Calculations on Fe$_{5}$Co$_{2}$PtNi$_{2}$ in P4/mmm, tetragonal with GGA-PBEsol yield a length of lattice vector a of 2.931 angstrom, a lattice parameter c of 13.37 angstrom, a calculated density of 10.26 g/cc and an average nearest-neighbor distance of 2.443 angstrom. Calculations on Bi2Se in P-3m1 with PBE+D3(BJ) yield a length of lattice vector a of 4.174 angstrom, a lattice parameter c of 24.05 angstrom, a calculated density of 9.096 g/cc and an average nearest-neighbor distance of 3.017 angstrom.